Simulation summary

When the Au-Rh compound Au7Rh [No. 225] is calculated with PBEsol, the density of states N(E) averaged over approximately EF ± 0.2 eV is 0.547 states/eV per atom. When cerium cobalt germanide (CeCoGe3) [No. 107] (+0.5% uniaxial strain parallel to [100]) is calculated with PBEsol, the density of states N(E) averaged over approximately EF ± 0.2 eV is 1.286 states/eV per atom, the E(ε) − E(0) is 0.215 meV/atom and the axial stress under uniaxial loading (tensile positive) is 0.804 GPa. We ran rMS-RPBEl on the Ru-Pt compound RuPt3 [No. 47] and found that its density of states N(E) averaged over approximately EF ± 0.2 eV is 1.263 states/eV per atom and its Fermi-surface average of vF is 3.489 10⁵ m/s. When the Hf-Rh-Pt compound HfRh2Pt [No. 123] is calculated with TASK, the density of states N(E) averaged over approximately EF ± 0.2 eV is 0.630 states/eV per atom and the Fermi-surface average of vF is 5.025 10⁵ m/s. When the Ti-W-Cu compound TiWCu [No. 107] is calculated with optB88-vdW, the density of states N(E) averaged over approximately EF ± 0.2 eV is 1.034 states/eV per atom and the Fermi-surface average of vF is 2.784 10⁵ m/s. We ran r²SCAN on magnesium zirconium phosphide (MgZrP2) [No. 166] and found that its density of states N(E) averaged over approximately EF ± 0.2 eV is 0.146 states/eV per atom. When CaPd2Ag4 [I4/mmm] is calculated with r2SCAN+SOC, the density of states N(E) averaged over approximately EF ± 0.2 eV is 0.299 states/eV per atom. We ran AM05 on VAgSi2 [P4/mmm] and found that its density of states N(E) averaged over approximately EF ± 0.2 eV is 0.539 states/eV per atom. When the Y-Ag-Zn compound YAg2Zn2 [No. 139] (under biaxial strain of +2.4% in the (110) plane) is calculated with r²SCAN, the density of states N(E) averaged over approximately EF ± 0.2 eV is 0.502 states/eV per atom, the E(ε) − E(0) is 10.37 meV/atom and the mean in-plane normal stress in the tension-positive convention is 3.523 GPa. We ran LDA on the Sc-Ti-In compound Sc3TiIn4 [No. 139] and found that its density of states N(E) averaged over approximately EF ± 0.2 eV is 1.161 states/eV per atom, its electron spin polarization in an energy window around EF is -7.19 % and its maximum site-projected spin moment is 0.391 Bohr magnetons. When the La-Cu compound LaCu4 [No. 139] is calculated with r²SCAN, the density of states N(E) averaged over approximately EF ± 0.2 eV is 0.410 states/eV per atom, the direction-averaged Drude plasma frequency is 5.005 eV, the intraband plasma energy for polarisation parallel to the basal plane is 5.251 eV, the ħω_p,c is 4.473 eV, the ⟨ρλ⟩ (orientational average) is 13.43 10⁻¹⁶ Ω m² and the ρλ perpendicular to the c-axis is 12.37 10⁻¹⁶ Ω m². We ran HSE06 on the Ti-Ir compound Ti5Ir [No. 123] and found that its density of states N(E) averaged over approximately EF ± 0.2 eV is 0.791 states/eV per atom. When scandium zinc silicide (Sc4Zn3Si) [No. 166] is calculated with optPBE-vdW, the density of states N(E) averaged over approximately EF ± 0.2 eV is 0.721 states/eV per atom. We ran HSE06 on scandium platinum fluoride (ScPtF6) [No. 2] and found that its density of states N(E) averaged over approximately EF ± 0.2 eV is 0.453 states/eV per atom. When the Nb-W compound Nb3W [No. 223] (under +1.12% shear between [001] and [110]) is calculated with r²SCAN, the density of states N(E) averaged over approximately EF ± 0.2 eV is 1.183 states/eV per atom, the E(ε) − E(0) is -0.153 meV/atom and the shear stress σs is -0.121 GPa. When vanadium thallium fluoride (VTl2F4) [No. 139] ((001) in-plane biaxial strain of +2.4%, no out-of-plane cell relaxation) is calculated with rMS-RPBEl, the density of states N(E) averaged over approximately EF ± 0.2 eV is 0.264 states/eV per atom, the electron spin polarization in an energy window around EF is 94.44 % and the maximum site-projected spin moment is 2.653 Bohr magnetons. We ran r²SCAN on V3Ir [Fm-3m] and found that its density of states N(E) averaged over approximately EF ± 0.2 eV is 0.647 states/eV per atom, its Fermi-surface average of vF is 2.670 10⁵ m/s, its direction-averaged Drude plasma frequency is 3.172 eV and its ⟨ρλ⟩ (orientational average) is 15.55 10⁻¹⁶ Ω m². When AlCo3Pt2 [P2/m] is calculated with AM05, the density of states N(E) averaged over approximately EF ± 0.2 eV is 1.281 states/eV per atom, the electron spin polarization in an energy window around EF is -54.88 % and the maximum site-projected spin moment is 1.298 Bohr magnetons. We ran HSE06 on the Zr-Au-Ag compound Zr2AuAg [No. 99] and found that its density of states N(E) averaged over approximately EF ± 0.2 eV is 0.444 states/eV per atom and its Fermi-surface average of vF is 5.483 10⁵ m/s. We ran WC on EuAgSn3 [I4mm] and found that its density of states N(E) averaged over approximately EF ± 0.2 eV is 0.422 states/eV per atom, its electron spin polarization in an energy window around EF is 33.77 % and its maximum site-projected spin moment is 6.819 Bohr magnetons. We ran LDA on YAgAs [P63/mmc] and found that its density of states N(E) averaged over approximately EF ± 0.2 eV is 0.587 states/eV per atom. When Ta5Rh [P4/mmm] is calculated with WC, the density of states N(E) averaged over approximately EF ± 0.2 eV is 0.807 states/eV per atom. We ran r²SCAN on zinc-blende copper monoxide and found that its density of states N(E) averaged over approximately EF ± 0.2 eV is 1.158 states/eV per atom and its Fermi-surface average of vF is 2.869 10⁵ m/s. When ThCr2Si2-type SrCo2Si2 [No. 139] is calculated with SOGGA, the density of states N(E) averaged over approximately EF ± 0.2 eV is 0.454 states/eV per atom. We ran r²SCAN on the Sr-La-Zn compound SrLa2Zn3 [No. 123] and found that its density of states N(E) averaged over approximately EF ± 0.2 eV is 0.760 states/eV per atom, its direction-averaged Drude plasma frequency is 3.458 eV, its intraband plasma energy for polarisation parallel to the basal plane is 3.651 eV, its ħω_p,c is 3.036 eV, its ⟨ρλ⟩ (orientational average) is 20.05 10⁻¹⁶ Ω m² and its ρλ perpendicular to the c-axis is 17.99 10⁻¹⁶ Ω m². We ran r2SCAN+rVV10+SOC on MnAsS4 [No. 12] and found that its density of states N(E) averaged over approximately EF ± 0.2 eV is 0.167 states/eV per atom, its maximum site-projected spin moment is 2.857 Bohr magnetons and its max. abs. orbital moment on a single atom is 0.002 Bohr magnetons. We ran PBEsol+SOC on NaBVO4 [No. 82] and found that its density of states N(E) averaged over approximately EF ± 0.2 eV is 0.393 states/eV per atom, its maximum site-projected spin moment is 0.934 Bohr magnetons and its max. abs. orbital moment on a single atom is 0.031 Bohr magnetons. We ran r²SCAN on barium iridium germanide (BaIrGe2) [No. 166] and found that its density of states N(E) averaged over approximately EF ± 0.2 eV is 0.599 states/eV per atom and its Fermi-surface average of vF is 4.336 10⁵ m/s. When the La-In-Al compound LaInAl3 [No. 107] is calculated with PBEsol+D3(BJ), the density of states N(E) averaged over approximately EF ± 0.2 eV is 0.500 states/eV per atom. We ran LDA on iron diboride [No. 191] (in the MoB2 lattice) and found that its density of states N(E) averaged over approximately EF ± 0.2 eV is 0.806 states/eV per atom, its Fermi-surface average of vF is 2.712 10⁵ m/s, its electron spin polarization in an energy window around EF is -5.03 % and its maximum site-projected spin moment is 2.378 Bohr magnetons. We ran vdW-DF2 on yttrium lutetium aluminum oxide (Y2LuAlO) [No. 123] (under an applied pressure of 15 GPa) and found that its density of states N(E) averaged over approximately EF ± 0.2 eV is 0.533 states/eV per atom. We ran PBEsol on the Zr-Hf-Ir compound Zr2Hf3Ir [No. 166] (in the Zr2Ti3Ir lattice) and found that its density of states N(E) averaged over approximately EF ± 0.2 eV is 0.767 states/eV per atom, its direction-averaged Drude plasma frequency is 3.796 eV, its intraband plasma energy for polarisation parallel to the basal plane is 3.477 eV, its ħω_p,c is 4.365 eV, its ⟨ρλ⟩ (orientational average) is 14.78 10⁻¹⁶ Ω m² and its ρλ perpendicular to the c-axis is 16.92 10⁻¹⁶ Ω m².